PBE+U gives Mn2TiSnO6 (space group R3) a maximum local spin moment of 4.487 Bohr magnetons.
GGA-PBE gives CrF₆KNa₂ (space group Fm3̄m) a maximum local spin moment of 3.036 Bohr magnetons.